formula; functional; remark; result
La/c-BN(001) interface; r2SCAN with HSE06 band edges; this method failed its lab check; "Ec − EF at the interface 4.42 eV; EF − Ev at the interface 1.36 eV"
W(110)/Ta-terminated ε-TaN-structured TaN(0001) interface; r2SCAN+rVV10; -; "separation work 6.27 J/m2; work of adhesion (lesser of the work of separation and twice the metal surface energy) 6.27 J/m2; contact angle (CA) 53 degrees; interface distance d_int 2.26 Å"